Computed values

When an ultrathin sheet of AlNi5Se2 (space group I4/mmm, no. 139) (2 monolayers) is calculated with r²SCAN+rVV10, the density of states N(E) averaged over approximately EF ± 0.2 eV is 0.449 states/eV per atom.